Crystal & Space group & Method & Result \\
\hline
Ca2ZnNSb & P4/mmm & DFT-r2SCAN & volume per atom 20.2 Å³/atom \\
HfZrAl & P6$_{3}$/mmc, hexagonal & DFT-PBEsol & calculated band gap 0.00 eV \\